Calculated properties

β′-MoO3 (P21/c), +2.25% shear strain between [010] and [001] by r²SCAN → long-wavelength refractive index (mean over directions) 2.341 [lab value: unstrained MoO3 (Pnma): refractive index 2.3]